Simulation summary

r²SCAN predicts that ScGeH (space group I41/amd) has a net moment of 0.00 μB/atom. G₀W₀@r2SCAN (with r2SCAN's spin-orbit coupling added) gives CsSnAsF<sub>6</sub> (space group R3m, #160) a theoretical least direct gap by G0W0 with spin-orbit coupling of 7.36 eV and a theoretical excess of the least direct gap over the band gap by G0W0 with spin-orbit coupling of 0.00 eV. In experiments on BiI3 (R-3), the band gap is 1.7 eV. r2SCAN+D4 predicts that bismuth triiodide (space group C2/m, #12) has a theoretical band gap of 2.09 eV. r²SCAN predicts that SnGeTe2 (space group P4/mmm) has a bulk modulus of 48 GPa.